At the DFT-LDA level, neutral V_Zn (4-fold site) in BaPtZn₃ in I4mm, tetragonal (25-atom cell) shows a near-Fermi-level density of states (DOS, window half-width ≈ 0.4 eV) of 0.463 states/eV per atom. At the DFT (PBEsol) level, C₄TaTi₄V₃ in R3m, rhombohedral shows a near-Fermi-level density of states (DOS, window half-width ≈ 0.4 eV) of 0.811 states/eV per atom. According to GAM, Y_Ca (site 1 of 2) in Ca₂GaInN₂ in P4mm, tetragonal (1 in 8) (remark: doubtful) has a near-Fermi-level density of states (DOS, window half-width ≈ 0.4 eV) of 0.127 states/eV per atom. At the r2SCAN+SOC level, InPd₂Yb₂ in P4/mbm, tetragonal (remark: doubtful: the average over energy may be far from the value at the Fermi level itself, and can even change the other way) shows a near-Fermi-level density of states (DOS, window half-width ≈ 0.4 eV) of 3.923 states/eV per atom. According to HSE06 hybrid DFT, Al₅Co₂Ir₂Ni in Cm, monoclinic has a near-Fermi-level density of states (DOS, window half-width ≈ 0.4 eV) of 0.231 states/eV per atom, a spin polarisation in the vicinity of the Fermi level of 24.15 %, a largest atomic spin magnetic moment of 1.461 μ_B and an alloy formation enthalpy from the C2/m parent compounds Co₂Ni₃Al₅ and Co₂Ir₃Al₅ of -88.93 meV atom⁻¹. According to DFT (PBEsol), Mg2Pd3Sb in C2/m has a near-Fermi-level density of states (DOS, window half-width ≈ 0.4 eV) of 0.344 states/eV per atom. According to HSEsol, Ni_Cr in C₆CrNb₂Ta₃ in P3m1, trigonal (1 in 4) (remark: doubtful: the cell isn't fully relaxed) has a near-Fermi-level density of states (DOS, window half-width ≈ 0.4 eV) of 0.227 states/eV per atom, a spin polarisation in the vicinity of the Fermi level of -7.88 %, a net spin magnetization integrated over the cell of 9.114 μ_B and a largest atomic spin magnetic moment of 2.394 μ_B. At the DFT (PBEsol) level, P₃Pd₄Sr₂Zn in C222, orthorhombic shows a near-Fermi-level density of states (DOS, window half-width ≈ 0.4 eV) of 0.474 states/eV per atom. According to DFT (PBEsol), CoFe₃P₄ in Pm, monoclinic has a near-Fermi-level density of states (DOS, window half-width ≈ 0.4 eV) of 0.528 states/eV per atom and a largest atomic spin magnetic moment of 0.282 μ_B. At the DFT (PBEsol) level, a neutral Ge interstitial in Hf3Ge in P1 (32-atom cell) shows a near-Fermi-level density of states (DOS, window half-width ≈ 0.4 eV) of 0.715 states/eV per atom. According to r2SCAN+D3(BJ)-ATM, neutral Zn_Rh (site 1 of 2) in Rh₃Zn in I4/mmm, tetragonal (32-atom cell) has a near-Fermi-level density of states (DOS, window half-width ≈ 0.4 eV) of 0.845 states/eV per atom. According to HSE06 hybrid DFT, Ag substituting for Ni in WCo2Ni in P4/mmm (1 in 8) (remark: doubtful: the average over energy may be far from the value at the Fermi level itself, and can even change the other way) has a near-Fermi-level density of states (DOS, window half-width ≈ 0.4 eV) of 0.519 states/eV per atom.